With binary-encounter-Bethe (BEB) theory on G0W0 levels//ωB97X-D3(BJ), we obtain for gaseous GeHBr2 (name: dibromogermyl radical) (remark: this method missed its lab check) a maximum total ionisation cross section by electron impact of 12.7 Å².
With DFT-r2SCAN, we obtain for the Nb_i defect in MoP [P-6m2] (remark: not checked against measurements; it pushes an atom of Mo off its site) a heat of solution of Nb from bulk niobium of 6.63 eV.
Calculations on O trapped at a vacancy of Si in VSi2 [P6222] (O next to 1 Si and 2 V, including the vacancy's formation, O taken from H2O with release of H2, removed Si referred to the pure element) with r2SCAN+rVV10 on rescaled r2SCAN geometries (remark: not checked against measurements) yield an E_sol (no ZPE) of 2.88 eV and a solution energy E_sol with r²SCAN ZPE of 2.66 eV.
With r2SCAN+rVV10, we obtain for SiH3(NMe2) adsorbed on β-Si3N4(0001) with 6.0 Cl and 6.0 NH per nm² (coverage 0.67 × 10¹⁴ cm⁻², molecular state) a q_ads (Bader, net) of 0.01 e and an adsorption-induced vacuum level shift of -0.08 eV.
With HSE06 ΔSCF on r2SCAN geometries, we obtain for a hydroxyl's O at interstitial H (charge +1) in amorphous In-Zn oxide (In:Zn = 1:2) (remark: a learned potential made the glass; some sites aren't minima in HSE06; some sites include a lasting rearrangement of the glass) an O 1s XPS BE shift variability between sites (1 SD, n = 27) of 0.42 eV.
With DFT-r2SCAN, we obtain for oxygen at an interstitial site near the junction of orthorhombic-phase Hf0.5Zr0.5O2(100) and amorphous Al2O3 (host a-Al2O3, depth from interface 1: 4.4 Å, bonded neighbors: 3 Al at q = 0, 3 Al at q = -2) (remark: one site in one model; shallow levels aren't counted; the defect moves or rebonds away from this site; its depth differs with its charge) a stable charge state (E_F at VBM of orthorhombic Hf0.5Zr0.5O2) of 0.00 e and a stable charge state with the Fermi level at the CBM of orthorhombic Hf0.5Zr0.5O2 of -2 e.
Calculations on Sn diffusion via vacancies in NbSi2 [P6222] (Si-site species + V_Si pair, chemical-potential range cut off by elemental precipitation or spontaneous vacancies, stability against other compounds not imposed) with DFT-r2SCAN (remark: this method missed its lab check; diffusion in real samples may be far faster) yield a Nb-rich activation energy for diffusion via equilibrium vacancies of 2.23 eV and a Si-rich activation energy for diffusion via equilibrium vacancies of 3.03 eV.
Calculations on one Cr atom on a suspended 1H-MoS2 monolayer having a single upper-face S vacancy, with 2% biaxial tensile strain with r2SCAN+rVV10 (remark: this method missed its lab check) yield an adsorption energy at the most stable site, relative to the isolated atom (positive = bound) of 3.07 eV, a lowest-energy-site energy with respect to bulk chromium of 0.68 eV and an energy at the most stable site relative to an adatom on the pristine sheet of -1.56 eV.
Calculations on Zr randomly substituted for Cu in Cu [Fm-3m] (12.0 for every 100 atomic sites of the perfect crystal) with DFT-PBEsol yield a D_calc of 8.77 g/cm^3 and a relative volume difference from the pristine crystal with the same number of sites (uncertain by 0.5 percentage points or more) of 12.4 %.
Calculations on an O atom (neighbours Zn at 1.84 Å (which has 4 O), Zn at 1.98 Å (4 O), Zn at 1.99 Å (4 O), Zn at 2.09 Å (4 O)) in amorphous oxide of Ga and Zn in the atomic ratio 1:5 (non-defective cell, melt-quench realization 5, spectrum broadened by 1 eV, photon energies calibrated using the experimental ZnO peak) with r2SCAN with a full core hole (remark: such values missed their lab check; a learned potential made the glass) yield an O K-edge absorption threshold (taken at a cross-section of 0.25 Mb) of 532.04 eV, a center of mass of the O K-edge XAS spectrum between 528 and 548 eV of 538.65 eV, an oxygen K-edge absorption peak energy (1st of 3 peaks) of 535.7 eV, an energy of the 2nd of 3 maxima in the oxygen K-edge X-ray absorption spectrum of 539.3 eV and an energy of the 3rd of 3 absorption maxima at the oxygen K edge of 545.3 eV.
With r2SCAN+rVV10, we obtain for a C atom (bonded to 3 H and C; one of 2 alike) of intact adsorbed acetone on bare (100)-oriented germanium surface with asymmetric dimers in a primitive (2×2) pattern (adsorbed at an areal density of 0.78/nm²) a shortest C–H bond length of 1.09 Å, a C-H bond length (max) of 1.10 Å, a bond length d(C-C) of 1.51 Å and a vertical distance above the highest heavy atom of the adsorbate-free surface of 2.2 Å.
Calculations on gaseous GeFCl3 (name: trichlorofluorogermane) with G0W0@ωB97X-D3(BJ)//ωB97X-D3(BJ) yield a negative of the energy of occupied level 1 relative to vacuum, counted from the highest, degenerate levels grouped of 12.7 eV, a negative of the energy of occupied level 2 relative to vacuum, counted from the highest, degenerate levels grouped of 13.2 eV, a negative of the energy of occupied level 3 relative to vacuum, counted from the highest, degenerate levels grouped of 13.4 eV, a negative of the energy of occupied level 4 relative to vacuum, counted from the highest, degenerate levels grouped of 14.6 eV, a negative of the energy of occupied level 5 relative to vacuum, counted from the highest, degenerate levels grouped of 16.3 eV and a negative of the energy of occupied level 6 relative to vacuum, counted from the highest, degenerate levels grouped of 19.3 eV.
Calculations on the Cd_Ga-Ca_Ga complex in GaN (minimum-energy configuration at every charge state) with DFT-HSE06 (remark: the spin is unsure; not checked against measurements) yield a charge-state transition level (+1/0) referenced to the VBM of 0.12 eV, a pressure coefficient of ε(+1/0) − E_V of -3 meV/GPa and a pressure derivative of the (+1/0) level depth below the conduction-band minimum of 41 meV/GPa.
With DD-r2SCAN, we obtain for the S_O-As_Si complex in low quartz (SiO2) (minimum-energy configuration at every charge state) (remark: not checked against measurements) a charge-state transition level (0/-1) referenced to the VBM of 6.17 eV, a pressure coefficient of ε(0/-1) − E_V of 14 meV/GPa and a pressure derivative of the (0/-1) level depth below the conduction-band minimum of 115 meV/GPa.
Calculations on the reaction As(CH3)3(g) → As(CH3)2* + CH3* (dissociative adsorption; As(CH3)2 goes to the P atom and CH3 to the Ga atom) at two bonded surface atoms (bare Ga and bare P) on clean GaP(110) surface (simulation box cross-sectional area: 1.25 nm2) with r2SCAN+rVV10 yield a TS bond length of the new As-P bond of 2.92 Å, a TS bond length of the new C-Ga bond of 2.09 Å and a saddle-point distance R(As···C) of the bond broken in the reaction of 2.74 Å.
With DFT-HSE06, we obtain for Li on Mo's site in 3R-MoS2 [R3m] a most positive stable charge state of 0.00 e.
Calculations on Si-Si bond cleavage in SiH(SiH3)2-SiH3 (a cluster model of silicon) by HF in aqueous solution (extra explicit H2O: 2, etchant: 1 mol/L, pathway: direct, no adduct) with DLPNO-CCSD(T)/CBS//B3LYP-D4 plus ωB97M-V/SMD solvation (remark: this method missed its lab check; the change with temperature is unreliable) yield a log10 of the pseudo-first-order Eyring rate constant per bond in s⁻¹ at 80 °C and 1 mol/L etchant of -11.4.
With DD-PBE0 on HSE06 geometries, we obtain for the Y_Zr defect in zircon-type ZrSiO4 (q = +1, S = 1, approximate C1 symmetry) a total oxygen spin population of 2.07 electrons, a total silicon spin population of -0.03 electrons, a total yttrium spin population of 0.00 electrons and a total zirconium spin population of -0.04 electrons.
With LAK ΔSCF on r2SCAN geometries, we obtain for a Hf atom (bonded to 6 O at 2.03 to 2.29 Å and 1 Al at 3.33 Å; 4.0 Å from the defect's centre; 2.8 Å into the amorphous HfO2 from the electrode's outer plane) at C on O's site (0.4 Å outside the electrode's outer plane) in a stack of Ti3AlC(001)/a-HfO2/Ti3AlC(001) stack (remark: atoms' shifts narrowly missed their lab check; one small model of the interface; includes a wider rearrangement of the stack; atoms move off their sites; the stack's own moments are left out; a final state screened by an electron from the metal, up to 1 eV under the poorly screened one; the oxide's binding energies are probably too high) a shift in Hf 4f core-electron binding energy (CEBE) on going from HfF4 gas (vacuum-level zero) to the solid (Fermi-level zero) of -8.58 eV.
Calculations on the reactant complex of the gas-phase protolysis Al(N(CH3)2)3 + CH3SH → Al(N(CH3)2)2(CH3S) + HN(CH3)2 (singlet) with ωB97X-D3(BJ) yield a r_Al–N (bond cleaved in the reaction) of 1.80 Å, a Mayer bond order (MBO) of the Al–N bond cleaved during the reaction of 1.06, a r_H–S (bond cleaved in the reaction) of 1.34 Å, a Mayer bond order (MBO) of the H–S bond cleaved during the reaction of 0.94, a r_Al–S (bond formed during the reaction) of 2.55 Å and an Al-S Mayer bond order (bond formed by the reaction) of 0.45.
Calculations on the entrance-channel complex of the gas-phase RuOF4 + N2H4 → Ru(NH2NH)(OH)F4 addition (S = 0) with PBE0-D3(BJ)//ωB97X-D3(BJ) (remark: not checked against measurements) yield a ΔH_298 with respect to the isolated reactants of -113.8 kJ/mol.
With DFT-r2SCAN, we obtain for an O atom (bonded to 3 Ga; 2.71 Å from the defect) at an O vacancy (charge 0; the missing O was bonded to 2 In and 2 Ga; nearest metals In at 1.8 Å, Ga at 2.1 Å, Ga at 2.1 Å, In at 2.6 Å and Ga at 3.3 Å) in amorphous oxide of In and Ga in the atomic ratio 1:2 (remark: such values missed their lab check; a learned potential made the glass) a ¹⁷O quadrupole coupling C_Q (eQV_zz/h) of 6.51 MHz and a quadrupolar asymmetry parameter η_Q of 0.24.
With r2SCAN+rVV10, we obtain for the band of the antisymmetric deformation of SiH3 bonded to Ge (2 modes per cell) at the reacting site after the step SiH3CH3(g) → SiH3* + CH3* (at the two atoms of one dimer (bare Si and bare Ge)) on (001) face of silicon (2×1 structure, rest of the surface covered with H) (computational cell 2.4 nm² in area) (remark: not checked against measurements; the product may have lower forms) an I_IR per cell (E ⊥ surface) of 2.6 km/mol.
With DFT-r2SCAN, we obtain for an O atom (bonded to 2 In and 1 Ga; 2.74 Å from the defect) at an O vacancy holding two H (charge 0; as two H on metals; the missing O was bonded to 1 In and 2 Ga; nearest metals Ga at 1.6 Å, Ga at 2.1 Å, In at 2.4 Å, Ga at 3.2 Å and Ga at 3.6 Å) in amorphous oxide of In and Ga in the atomic ratio 1:5 (remark: such values missed their lab check; a learned potential made the glass) a ¹⁷O quadrupole coupling C_Q (eQV_zz/h) of 4.42 MHz and a quadrupolar asymmetry parameter η_Q of 0.36.
Calculations on a C atom (bonded to O and 2 C, and to As of the surface) of intact adsorbed hexafluoroacetylacetone (enol) on clean In0.5Ga0.5As(110) (adsorbed at an areal density of 0.69/nm²) with PBEsol ΔSCF on r2SCAN+rVV10 geometries (remark: not checked against measurements; the alloy is an ordered stand-in) yield a C 1s core-level shift vs. gas-phase hexafluoroacetylacetone (reference C bonded to O and 2 C, 1.31, 1.36 and 1.52 Å from its non-H neighbours) of -2.76 eV.
With DFT-r2SCAN, we obtain for the O_i-Si_Ga complex in β-Ga2O3 (charge +1, at a 4-fold site of Ga and a 3-fold site of O, Cs symmetry, local vibrational mode: the 2nd highest of 5) (remark: its lab check passed, but had no case like this) a harmonic vibrational wavenumber of 945 1/cm, a harmonic LVM frequency ω with ³⁰Si instead of ²⁸Si as the defect Si atom of 933 1/cm, an ω_harm (¹⁶O→¹⁸O at defect O) of 942 1/cm and an ω_harm (¹⁶O→¹⁸O, one O at 1.64 Å from defect Si) of 936 1/cm.
With DFT-HSE06, we obtain for the H_i-Hf_Al complex in alpha-Al2O3 (charge -1, spin 1/2, about C1 symmetry, nucleus: Al with 6 O at 1.84 to 2.00 Å, 3.45 Å from the atom with the most spin) (remark: the isotropic part lacks core polarization) a ²⁷Al isotropic hyperfine coupling constant of 13.5 MHz and an axial part b of the aluminum-27 hyperfine interaction (A∥ = A_iso + 2b) of 0.69 MHz.
With ωB97M-V/SMD//B3LYP-D4, we obtain for the intermediate in the aqueous cleavage of the Si-H bond of SiF3-H by acid hydrolysis with H3O⁺ (3 further explicit waters, etchant at 1 mol/L, associative path; at this point: adduct) a Si–H(leaving group) Wiberg bond index of 0.80, an intrinsic atomic orbital (IAO) charge on the Si center of 1.74 e and an IAO partial charge of the leaving hydrogen atom of -0.27 e.
With RPBE on r2SCAN geometries, we obtain for an extra Ta atom in amorphous Ni55W45 (relaxed from the largest voids, mean over sites) (remark: not checked against measurements; a learned potential made the glass) a heat of solution relative to bulk Ta of 0.01 eV and an E_sol at the saddle point of the easiest hop, referenced to bulk Ta of 2.30 eV.
Calculations on the loss of one Br atom from adsorbed SiH2Br2 to the Mo(321) surface, leaving SiH2Br* and Br* with optB88-vdW//rev-vdW-DF2 (remark: the same calculation in rev-vdW-DF2 missed its lab check; it probably has a faster way to split; the saddle is mainly another motion than the bond's breaking; further bonds break past the saddle) yield an activation barrier relative to the adsorbed reactant of 0.01 eV and a TS energy vs. gas-phase reactant of -1.04 eV.
Calculations on a recoiling As atom in AlAs [F-43m] (bonded to 4 Al, 144-atom cell at 0 K, kicked along [0.32 -0.48 1], 26° from pointing at a bonded neighbour, on a line that passes 1.1 Å from the Al atom 2.2 Å ahead, one trajectory after a recoil of 18.8 eV) with r2SCAN molecular dynamics yield a potential energy increase ΔU with respect to the ideal lattice after 59.64 fs of 10.86 eV, a potential energy increase ΔU with respect to the ideal lattice after 90.49 fs of 14.10 eV, a potential energy increase ΔU with respect to the ideal lattice after 134.32 fs of 15.35 eV, a potential energy increase ΔU with respect to the ideal lattice after 202.5 fs of 15.20 eV, a potential energy increase ΔU with respect to the ideal lattice after 299.89 fs of 13.59 eV and a potential energy increase ΔU with respect to the ideal lattice after 450.99 fs of 9.41 eV.
With G0W0@ωB97X-D3(BJ)//ωB97X-D3(BJ), we obtain for gaseous AlOF (name: fluorooxoaluminium) (remark: not checked against measurements) a negative of the energy of occupied level 2 relative to vacuum, counted from the highest, degenerate levels grouped of 11.8 eV, a negative of the energy of occupied level 3 relative to vacuum, counted from the highest, degenerate levels grouped of 16.9 eV, a negative of the energy of occupied level 4 relative to vacuum, counted from the highest, degenerate levels grouped of 18.3 eV, a negative of the energy of occupied level 5 relative to vacuum, counted from the highest, degenerate levels grouped of 27.1 eV and a negative of the energy of occupied level 6 relative to vacuum, counted from the highest, degenerate levels grouped of 37.9 eV.